First-principles data

Calculations on Te on O's site in monoclinic ZrO2 (space group P21/c) (charge -1, spin 1/2, on the O site with 3 Zr at a mean 2.09 Å, about C1 symmetry, nucleus: Zr with 7 O at 2.06 to 2.26 Å, 3.22 Å from the atom with the most spin) with hybrid DFT (HSE06) (remark: hardly checked against measurements for such a metal; the orbital term is left out, and may be large; the isotropic part lacks core polarization) yield an axial ⁹¹Zr hyperfine coupling b (A∥ = a + 2b) of -0.96 MHz.
Calculations on the Y$_{Zr}$-Sc$_{Hf}$ associate in HfZrO$_4$ (space group No. 7) (polar orthorhombic phase, Hf and Zr in alternate (001) planes, charge -1, spin 1/2, about C1 symmetry, nucleus: Zr with 7 O at 1.99 to 2.27 Å, 3.13 Å from the atom with the most spin) with PBEsol on HSE06 geometries (remark: this charge is never the stable one; the isotropic part lacks core polarization) yield an axial ⁹¹Zr hyperfine coupling b (A∥ = a + 2b) of -0.40 MHz.